Simulation summary

Calculations on tetragonal ordered Hg₀.₅Zn₀.₅Te (P4̄m2, #115) with DFT-r2SCAN yield a magnetization M of 0.00 μB per atom.
With G0W0 from r²SCAN, we obtain for cubic WC (Fm3̄m, #225) a hot-electron lifetime at 2 eV (G0W0) of 3.0 fs, a λ_IMFP of electrons at an energy of 2 eV (G0W0) of 1.1 nm, a λ_IMFP of electrons at an energy of 5 eV (G0W0) of 1.8 nm, a G0W0 hole lifetime at 2 eV of 9.3 fs and a hole λ_inel (2 eV, G₀W₀) of 7.5 nm.